[PBEsol ΔSCF on HSE06 geometries] SiO₂/4H-SiC structure (polar faces) after nitridation, Si atom (bonded to 3 O at 1.65 to 1.66 Å and 1 Si at 2.58 Å; 1.6 Å from the defect's centre; 5.2 Å into the amorphous SiO2 from the interface at the Si face (0001) of 4H-SiC) at an O vacancy (charge 0; 3.9 Å into the amorphous SiO2 from the interface at the Si face (0001) of 4H-SiC) in a stack (remark: atoms' shifts narrowly missed their lab check; one small model of the interface; the frozen core made Si's shifts 12% too large in test molecules; includes this model's interface dipole): ΔEB(Si 2p) relative to the mean EB inside the 4H-SiC without the defect = 1.99 eV, initial-state Si 2p CLS vs. the mean line of the defect-free 4H-SiC interior = 1.39 eV, final-state contribution to the Si 2p core-level shift relative to the mean line inside defect-free 4H-SiC = 0.60 eV
[PBEsol ΔSCF on HSE06 geometries] SiO₂/Si(110), Si atom (bonded to 1 O at 1.72 Å, 1 H at 1.73 Å and 3 Si at 2.32 to 2.36 Å; bonded to the added H; 1.2 Å into the Si from the interface) at interstitial H (charge -1; 2.6 Å into the Si from the interface) in a stack (remark: atoms' shifts narrowly missed their lab check; one small model of the interface; the frozen core made Si's shifts 12% too large in test molecules): silicon 2p core-electron binding energy relative to its average inside the Si with the defect absent = -0.21 eV, Si 2p ΔBE (initial-state part, ref. mean BE inside the Si without the defect) = -0.49 eV, final-state contribution to the Si 2p core-level shift relative to the mean line inside defect-free Si = 0.28 eV
[PBEsol ΔSCF on r2SCAN geometries] 4H-SiC (P63mc), Be on Si's site next to S on C's site, 4H polytype, charge 0, on the C site with 4 Si at 1.89 Å and the Si site with 4 C at 1.89 to 1.90 Å, atom: Si with 3 C at 1.84 Å and 1 S at 2.17 Å, 2.2 Å from the defect (remark: such values missed their lab check; the frozen core may make Si's shifts 10 to 20% too large): Si 2p XPS chemical shift vs. the equivalent site in the defect-free crystal = 0.54 eV, ΔEB(Si 2p) relative to the perfect-crystal Si site average = 0.51 eV
[HSE06 ΔSCF] amorphous Al₂O₃ film on amorphous SiO₂, Si atom (bonded to 3 O at 1.62 to 1.63 Å and 1 Si at 2.44 Å; 1.2 Å from the defect's centre; 5.6 Å into the amorphous SiO2 from the interface) at an O vacancy (charge 0; 4.8 Å into the amorphous SiO2 from the interface) in a stack (remark: atoms' shifts narrowly missed their lab check; one small model of the interface; the frozen core made Si's shifts 12% too large in test molecules): Si 2p binding energy shift relative to the average inside the defect-free amorphous SiO₂ = -0.55 eV
[PBEsol ΔSCF on HSE06 geometries] Si₃N₄/Si(001), Si atom (bonded to 4 N at 1.68 to 1.79 Å; 2.3 Å from the defect's centre; 1.0 Å into the amorphous Si3N4 from the interface) at interstitial H (charge +1; 0.4 Å into the Si from the interface) in a stack (remark: atoms' shifts narrowly missed their lab check; one small model of the interface; the frozen core made Si's shifts 12% too large in test molecules; includes this model's interface dipole): silicon 2p core-electron binding energy relative to its average inside the Si with the defect absent = 2.51 eV, Si 2p ΔBE (initial-state part, ref. mean BE inside the Si without the defect) = 1.28 eV, final-state contribution to the Si 2p core-level shift relative to the mean line inside defect-free Si = 1.23 eV